DFT results

With PET-MAD, by classical dynamics at 300 K, we obtain for Lu2In2Te3Se (R3m) (temperature: 1200) a linear thermal expansion coefficient at room temperature from molecular dynamics with a universal interatomic potential of 24.0 ×10⁻⁶ K⁻¹.